First-principles data

LiNiO₂ (I-4m2, No. 119) by r²SCAN+U → spin-phonon shift at Γ 49 cm⁻¹, lowest optical vibration at Γ in either order 146 cm⁻¹